First-principles data

orthorhombic CoZn (space group Pmmn, No. 59), using the PdZn cell parameters
functional: r2SCAN
bulk modulus B: 51 GPa

tetragonal PtPd2Al (space group P4/mmm, No. 123)
functional: PBEsol
bulk modulus B: 212 GPa